Calculated properties

Crystal & System & Method & Remark & ⁶⁷Zn quadrupolar coupling constant C_Q [MHz] & Asymmetry η$_Q$ of the quadrupole coupling tensor \\
\hline
amorphous InGaZnO$_4$ generated with a cooling rate of 270 K/ps & Zn atom (bonded to 4 O at 1.89 to 2.07 Å), non-defective cell, melt-quench realization 2 & r2SCAN meta-GGA & such values missed their lab check; a learned potential made the glass & 28.7 & 0.30 \\